Formula; Space group; Theory; Result
AuGa3O6; P2/m; HSE06 hybrid DFT; "theoretical minimum vertical gap between the valence and conduction bands 3.26 eV; mass per unit volume 6.47 g/cm³"
ZnFeO2; P-4m2, tetragonal; r2SCAN+U; "highest magnetic moment on any atom 3.30 Bohr magnetons; saturation magnetisation μ_0M_s 0.00 T; energetic preference for ferromagnetism over the lowest-lying alternative ordering -96 meV per magnetic atom"